Simulation summary

Task: estimate the r2SCAN+rVV10 result for a free-standing (001) film of 6 cation layers cut from monoclinic (P21/c) HfO2 (2×1 cell, bare, doped with 1 Y for Hf and 1 interstitial H per 53 Å² cell, dopants in the outermost cation layer) (remark: this method missed its lab check).
Answer: Y seg. energy vs. mid-slab position (favourable when negative) -2.067 eV per Y

Q: What does r2SCAN on r2SCAN+rVV10 geometries give for a free-standing (111) film of 6 cation layers cut from cubic (fluorite, Fm-3m) CeO2 (1×2 cell, bare, doped with 2 Y for Ce and 1 O vacancy per 102 Å² cell, dopants in the second cation layer) (remark: the same calculation in r2SCAN+rVV10 missed its lab check)?
A: The Y seg. energy vs. mid-slab position (favourable when negative) is -0.107 eV per Y.